Simulation summary

Q: What does r²SCAN-D4//PBE0-D3(BJ) give for the gas-phase reaction Si(NHiPr)(OMe)3 → Si(NH2)(OMe)3 + propene (remark: not checked against measurements)?
A: The one-step enthalpy of the transition state relative to the reactants at 298 K is 288.9 kJ/mol.

Q: What does PW6B95-D3(BJ)//ωB97X-D3(BJ) give for the gas-phase oxidative addition Rh(acac)(CO) + N2H4 → Rh(acac)(NH2)2(CO) (acac: acetylacetonate) (remark: the same calculation in ωB97M-V missed its lab check on activation energies; spin-contaminated)?
A: The enthalpic barrier at 298 K from infinitely separated reactants along the singlet reaction path is 39.9 kJ/mol.

Q: What does PW6B95-D3(BJ)//ωB97X-D3(BJ) give for the reaction of HfI₄ with SiH₄ to form Hf(SiH₃)I₃ and HI in the gas phase (remark: not checked against measurements; the saddle lies below the separated products)?
A: The enthalpic barrier at 298 K from infinitely separated reactants along the singlet reaction path is 187.7 kJ/mol.

Q: What does r²SCAN-D4//ωB97X-D3(BJ) give for the gas-phase insertion SiCl4 + SiH2 → SiH2ClSiCl3 (remark: the same calculation in ωB97M-V missed its lab check on activation energies)?
A: The enthalpic barrier at 298 K from infinitely separated reactants along the singlet reaction path is -24.1 kJ/mol.

Q: What does RPBE//PBE0-D3(BJ) give for the gas-phase reaction BHF2 → BF + HF (remark: the same calculation in ωB97M-V missed its lab check on main-group barriers)?
A: The Eyring activation enthalpy at 298 K (single step) is 381.4 kJ/mol.

Task: estimate the r²SCAN-D4//PBE0-D3(BJ) result for the gas-phase reaction Pb(NEtMe)2 → PbH(NEtMe) + MeN=CHMe (remark: not checked against measurements).
Answer: one-step enthalpy of the transition state relative to the reactants at 298 K 102.1 kJ/mol

Task: estimate the ωB97M-V//PBE0-D3(BJ) result for the gas-phase reaction VEt4 + H2O → VEt3(OH) + C2H6 (remark: not checked against measurements; the barrier from the reactants' complex may be much higher).
Answer: enthalpy of activation at 298 K (one step, relative to separated reactants) 34.0 kJ/mol, ΔG‡ (298 K, 1 bar), one step, relative to separated reactants 84 kJ/mol, ΔG‡ (500 K, 1 bar), one step, relative to separated reactants 117 kJ/mol and ΔG‡ (700 K, 1 bar), one step, relative to separated reactants 149 kJ/mol

Task: estimate the ωB97M-V//ωB97X-D3(BJ) result for the gas-phase reaction Mo(MeCp)(CO)(NO) + Si(OH)(NH2)3 → MoH(OSi(NH2)3)(MeCp)(CO)(NO) (second reactant: a molecular model of a silanol on nitride; surface modeled: silicon nitride) (remark: not checked against measurements).
Answer: enthalpic barrier at 298 K from infinitely separated reactants along the singlet reaction path -17.0 kJ/mol

Q: What does PBE0-D3(BJ) give for the gas-phase reaction AlH2(tBu) → AlH + isobutane (remark: not checked against measurements)?
A: The one-step enthalpy of the transition state relative to the reactants at 298 K is 212.4 kJ/mol and the one-step entropy change on activation at 298 K and 1 bar is -14 J/(mol K).

Task: estimate the CCSD(T)//ωB97X-D3(BJ) result for the gas-phase reaction between MoO₂Cl₂ and CH₃ yielding MoO₂Cl and CH₃Cl by abstraction (remark: the same calculation in ωB97M-V missed its lab check on activation energies; its basis overbinds saddles with such heavy atoms, so the barrier is probably too low).
Answer: enthalpy of the doublet transition state relative to the separated reactants at 298 K 70.6 kJ/mol

Task: estimate the r²SCAN-D4//PBE0-D3(BJ) result for the gas-phase reaction HfEt(OMe)3 → HfH(OMe)3 + C2H4 (remark: not checked against measurements).
Answer: one-step enthalpy of the transition state relative to the reactants at 298 K 139.5 kJ/mol

Task: estimate the r²SCAN-D4//ωB97X-D3(BJ) result for the gas-phase reaction MoOF4 + cyclo[OSiH2OSiH2] → MoO(OSiH2OSiH2F)F3 (second reactant: a molecular model of a siloxane ring of two Si; surface modeled: silica) (remark: not checked against measurements).
Answer: enthalpic barrier at 298 K from infinitely separated reactants along the singlet reaction path -29.9 kJ/mol

Task: estimate the PBE0-D3(BJ)//ωB97X-D3(BJ) result for the gas-phase oxidative addition Co(CO)3 + SiH2Cl2 → Co(SiH2Cl)Cl(CO)3 (remark: the same calculation in ωB97M-V missed its lab check on activation energies).
Answer: enthalpy of the doublet transition state relative to the separated reactants at 298 K -0.8 kJ/mol

Q: What does PBE0-D3(BJ) give for the gas-phase reaction Ta(NtBu)(NEtMe)3 + NH3 → Ta(NtBu)(NH2)(NEtMe)2 + HNEtMe (remark: not checked against measurements; the barrier from the reactants' complex may be much higher)?
A: The enthalpy of activation at 298 K (one step, relative to separated reactants) is 21.7 kJ/mol and the entropy of activation at 298 K and 1 bar (elementary step, from separated reactants) is -171 J/(mol K).

Task: estimate the PBE0-D3(BJ) result for the gas-phase reaction MoCl4 + H2 → MoHCl3 + HCl (remark: not checked against measurements; oxidative addition wasn't searched).
Answer: enthalpy of activation at 298 K (one step, relative to separated reactants) 116.3 kJ/mol and entropy of activation at 298 K and 1 bar (elementary step, from separated reactants) -103 J/(mol K)

Task: estimate the PW6B95-D3(BJ)//ωB97X-D3(BJ) result for the vapor-phase conversion of [Ni(tmeda)Cl₂] and SiH₂Cl₂ into [NiH(tmeda)Cl] and SiHCl₃ via exchange of ligands (tmeda: tetramethylethylenediamine) (remark: not checked against measurements; the saddle lies below the separated products).
Answer: enthalpy of activation at 298 K (triplet pathway, from separated reactants) 27.4 kJ/mol

Q: What does r²SCAN-D4//PBE0-D3(BJ) give for the gas-phase reaction TiMe4 + NH3 → TiMe3(NH2) + CH4 (remark: not checked against measurements; the barrier from the reactants' complex may be much higher)?
A: The enthalpy of activation at 298 K (one step, relative to separated reactants) is 43.2 kJ/mol.

Q: What does r²SCAN-D4//ωB97X-D3(BJ) give for the gas-phase formation of SiHCl₂N(CH₃)₂ and SiH₄ from SiH₂Cl₂ and SiH₃N(CH₃)₂ via ligand exchange (remark: not checked against measurements; part of the path wasn't followed, so the barrier may be higher)?
A: The enthalpic barrier at 298 K from infinitely separated reactants along the singlet reaction path is 61.5 kJ/mol.

Task: estimate the r²SCAN-D4//ωB97X-D3(BJ) result for the gas-phase reaction MoO2Br2 + Si(NH2)(OSiH3)3 → MoO(NHSi(OSiH3)3)(OH)Br2 (second reactant: a molecular model of an amino group on oxide; surface modeled: silicon oxynitride) (remark: not checked against measurements; another of the model's groups binds in the highest saddle, which may lie too low).
Answer: enthalpic barrier at 298 K from infinitely separated reactants along the singlet reaction path 73.0 kJ/mol

Q: What does PBE0-D3(BJ) give for the gas-phase reaction Pt(acac)2 → Pt(acac)(CH3) + CH3C(O)CHCO (acac: acetylacetonate) (remark: the same calculation in ωB97M-V missed its lab check on main-group barriers; the saddle lies below the separated products; a bond opens before this saddle, over an unknown barrier)?
A: The Eyring activation enthalpy at 298 K (single step) is 183.1 kJ/mol and the activation entropy of an individual reaction step at 298 K and 1 bar is 9 J/(mol K).

Q: What does ωB97M(2)//PBE0-D3(BJ) give for the gas-phase reaction Hf(NHtBu)(NMe2)3 → Hf(NH2)(NMe2)3 + Me2C=CH2 (remark: not checked against measurements)?
A: The one-step enthalpy of the transition state relative to the reactants at 298 K is 292.7 kJ/mol.

Task: estimate the rev-vdW-DF2//PBE0-D3(BJ) result for the gas-phase reaction AlH(CH3)Cl → Al(CH3) + HCl (remark: the same calculation in ωB97M-V missed its lab check on main-group barriers; the saddle lies below the separated products).
Answer: Eyring activation enthalpy at 298 K (single step) 251.5 kJ/mol

Q: What does ωB97M-V//PBE0-D3(BJ) give for the gas-phase reaction Se(tBu)2 → SeH(tBu) + Me2C=CH2 (remark: not checked against measurements)?
A: The one-step enthalpy of the transition state relative to the reactants at 298 K is 228.9 kJ/mol, the Gibbs activation energy of the one-step reaction at 298 K and 1 bar is 220 kJ/mol, the Gibbs activation energy of the one-step reaction at 500 K and 1 bar is 215 kJ/mol and the Gibbs activation energy of the one-step reaction at 700 K and 1 bar is 211 kJ/mol.

Q: What does PW6B95-D3(BJ)//ωB97X-D3(BJ) give for the gas-phase reaction Mo(cyclo[CH2CHCHCHCHCHCH])(CO)2 + C6H5OH → MoH(cyclo[CH2CHCHCHCHCHCH])(OC6H5)(CO)2 (second reactant: a molecular model of a phenolic hydroxyl; surface modeled: an oxidised carbon mask, or a resist) (remark: not checked against measurements)?
A: The enthalpic barrier at 298 K from infinitely separated reactants along the singlet reaction path is 5.0 kJ/mol.

Q: What does PBE0-D3(BJ)//ωB97M-V give for the gas-phase reaction BiH2Br → BiH + HBr (remark: not checked against measurements; the products need a change of spin)?
A: The one-step enthalpy of the transition state relative to the reactants at 298 K is 129.2 kJ/mol.

Q: What does r²SCAN-D4//PBE0-D3(BJ) give for the gas-phase reaction HfCl3(NHEt) → HfHCl3 + HN=CHMe (remark: not checked against measurements; the saddle lies below the separated products)?
A: The one-step enthalpy of the transition state relative to the reactants at 298 K is 161.4 kJ/mol.

Q: What does r²SCAN-D4//PBE0-D3(BJ) give for the gas-phase reaction In(NEt2)3 + NH3 → In(NH2)(NEt2)2 + HNEt2 (remark: not checked against measurements; the saddle lies below the separated products; the reactants first form a complex; the barrier from the reactants' complex may be much higher)?
A: The enthalpy of activation at 298 K (one step, relative to separated reactants) is -36.3 kJ/mol.

Q: What does PBE0-D3(BJ)//ωB97M-V give for the gas-phase reaction SnI4 + NH3 → SnI3(NH2) + HI (remark: not checked against measurements; the saddle lies below the separated products; the barrier from the reactants' complex may be much higher)?
A: The enthalpy of activation at 298 K (one step, relative to separated reactants) is 75.6 kJ/mol.

Q: What does ωB97M(2)//PBE0-D3(BJ) give for the gas-phase reaction BH2(nPr) → BH + C3H8 (remark: not checked against measurements)?
A: The one-step enthalpy of the transition state relative to the reactants at 298 K is 396.3 kJ/mol.

Task: estimate the CCSD(T)//PBE0-D3(BJ) result for the gas-phase reaction AlH2(NEt2) → AlH + HNEt2 (remark: not checked against measurements).
Answer: one-step enthalpy of the transition state relative to the reactants at 298 K 272.1 kJ/mol

Q: What does ωB97M-V//PBE0-D3(BJ) give for the gas-phase reaction Ge(OtBu)4 + H2S → Ge(OtBu)3(SH) + tBuOH (remark: not checked against measurements; the barrier from the reactants' complex may be much higher)?
A: The enthalpy of activation at 298 K (one step, relative to separated reactants) is 105.1 kJ/mol, the ΔG‡ (298 K, 1 bar), one step, relative to separated reactants is 153 kJ/mol, the ΔG‡ (500 K, 1 bar), one step, relative to separated reactants is 184 kJ/mol and the ΔG‡ (700 K, 1 bar), one step, relative to separated reactants is 215 kJ/mol.

Task: estimate the r²SCAN-D4//ωB97X-D3(BJ) result for the gas-phase reaction HF + Si(OCH3)(OSiH3)3 → CH3OH + SiF(OSiH3)3 (second reactant: a molecular model of a methoxy group; surface modeled: silica) (remark: not checked against measurements).
Answer: enthalpic barrier at 298 K from infinitely separated reactants along the singlet reaction path 38.2 kJ/mol